DFT results

compound, theory, remark, "adsorption energy from the free atom, once it has entered or rearranged the surface [eV]"
Y monomer on bare InP(110), r²SCAN+rVV10, "this method missed its lab check on metal adatoms; a lower site may have been missed; one such structure, met by chance", -4.998
a single Os adatom on monolayer 1T-PtSe2, r²SCAN+rVV10, "this method missed its lab check on metal adatoms; functionals disagree on its spin; one such structure, met by chance", -5.377
isolated Co atom on Cu(111) precovered with 1/4 monolayer of N, r²SCAN+rVV10, "this method missed its lab check on metal adatoms; functionals disagree on its spin; the added element's arrangement is assumed; one such structure, met by chance", -5.553